1. stannite-type ZnCu2SiTe4: PBEsol with ACBN0's U's ⟨U_p⟩ (ACBN0, most electronegative anion) 1.7 eV